crystal & symmetry & method & result \\
\hline
triclinic C₁₉H₁₂N₂O₂S & P1̄, no. 2 & r²SCAN+rVV10 shifted to the HSE06 gap & 589 nm refractive index along an indicatrix axis inclined at 26° to a 1.64; 589 nm refractive index along an indicatrix axis inclined at 17° to b 2.30; refractive index (589 nm, 32° from c) 3.00 \\
monoclinic Rb₃Bi₂PuS₆ & C2/m, no. 12 & r²SCAN+rVV10 & average volume per atom 28 Å^3/atom \\
cubic SrUF₆ & Fm3̄m, no. 225 & r²SCAN+U shifted to the HSE06 gap & threshold energy for direct absorption of 10 per micrometer 6.89 eV; absorption coefficient at 589 nm from direct transitions 0.00 per μm; photovoltaic efficiency limit of a 0.5 μm film from direct optical transitions 0.0 % \\
Cs5CoO2Te & P4/mmm & r²SCAN+rVV10 & net magnetic moment μ 0.0 μ_B/atom \\
triclinic Pb₃AlF₉·H₂O & P1̄, no. 2 & HSE06 & calculated direct gap Eg^dir 6.28 eV; calculated band-gap energy (incl. SOC) 5.74 eV; calculated minimum direct band gap with spin-orbit coupling 5.75 eV \\
rhombohedral Bi₂MgSnO₆ & R3, no. 146 & r2SCAN & hole effective mass mh* in the (001) plane 3.2 m_e; hole effective mass along [001] 3.5 m_e \\
Ca2Pd4GeSi & P-3m1 & r2SCAN & (ρλ)_max (worst transport axis) 24.4 ×10⁻¹⁶ Ω m² \\
hexagonal LaPt₄Zn₆ & P6̄m2, no. 187 & r2SCAN & average volume per atom 17 Å^3/atom \\